Calculated properties

Task: estimate the SevenNet-l3i5 (machine-learned potential) result for GaPdSr (No. 187).
Answer: elastic constant C44 16.76 GPa, Poisson's ratio (Hill average) 0.392, longitudinal speed of sound in a polycrystal 3.507 km/s, transverse speed of sound in a polycrystal 1.476 km/s and elastic Debye temperature 169.1 K

Q: What does HSE06 give for Zr2SbS (No. 160) (in the Ti2SbS lattice)?
A: The computed band gap is 0.0 eV.

Q: What does PBEsol give for BaCaBiBr (R-3m)?
A: The elastic constant C33 is 37.91 GPa, the elastic constant C44 is 18.04 GPa, the Poisson's ratio (Hill average) is 0.306, the longitudinal speed of sound in a polycrystal is 3.012 km/s, the transverse speed of sound in a polycrystal is 1.593 km/s and the elastic Debye temperature is 157.4 K.

Q: What does PBEsol give for Be7CdS5Se3 (No. 156)?
A: The volume is 16 Å³/atom.

Task: estimate the r2SCAN+D3(BJ) result for PtSn2S4Se2 (No. 156).
Answer: formation energy -0.5 eV/atom

Task: estimate the HSE06 result for Sn2Rh3Ca (No. 183).
Answer: formation energy -0.8 eV/atom

Q: What does r²SCAN give for Sr2Si2AsP3 (C2) (remark: doubtful)?
A: The electron effective mass is 0.53 m_e.

Task: estimate the PET-OMat-S (machine-learned potential) result for NiLaSr2 (No. 99).
Answer: bulk modulus 24 GPa

Task: estimate the N12 result for Ni5V (No. 65).
Answer: computed band gap 0.0 eV

Q: What does r²SCAN give for AgLi4Br5 (No. 160)?
A: The density is 3.407 g/cm³, the mean distance to the nearest neighbour is 2.542 Å, the lattice constant a is 4.181 Å, the lattice constant c is 51.69 Å and the mean distance from the Ag site to its 4 nearest neighbours is 2.688 Å.

Task: estimate the rSCAN result for cubic NbBaO3.
Answer: density of states within about 0.4 eV of the Fermi level 0.261 states/eV per atom

Task: estimate the PBEsol result for ZnCd2CaSe4 (No. 160).
Answer: volume 28 Å³/atom

Task: estimate the PBEsol result for BaS2 (I4/mmm).
Answer: electron effective mass 0.50 m_e

Q: What does PBEsol give for Lu2PdAg (P4/mmm) (+1.5% uniaxial strain along [110])?
A: The energy relative to the unstrained cell is 1.406 meV/atom and the uniaxial stress, positive in tension is 1.587 GPa.

Q: What does PBEsol give for SnSSe (No. 109) (under uniaxial strain of +0.5% in the [110] direction)?
A: The lowest optical phonon at the zone centre (negative if imaginary) is 49.03 cm⁻¹, the mean lattice thermal conductivity at 300 K is 4.097 W/(m K), the lattice thermal conductivity across the c axis at 300 K is 4.167 W/(m K), the lattice thermal conductivity along the c axis at 300 K is 3.956 W/(m K) and the mean lattice thermal conductivity at 300 K with a single isotope of each element is 4.146 W/(m K).

Q: What does PBEsol give for CdPb6Se7 (No. 139) (remark: without LO-TO splitting)?
A: The highest zone-center phonon is 174 cm-1.